Computed values

| Compound | Symmetry | Case | Theory | Remark | Calculated band gap [eV] |
|---|---|---|---|---|---|
| InAl5AsSb5 | P3m1 | +3% biaxial strain in the (11-20) plane | hybrid DFT (HSE06) | - | 0.81 |
| Y6Al2CrN3 | C2/m, no. 12 | - | HSEsol | not the ground state | 0.00 |
| MgPb4Se5 | Immm, no. 71 | - | DFT (PBEsol) | - | 0.37 |
| CuIn2AsTe2 | I-4m2 | - | hybrid DFT (HSE06) | - | 0.61 |